Computed values

According to DFT-r2SCAN, Mg3CdS4 (P-4m2, No. 115) has a theoretical band gap E_g of 3.17 eV.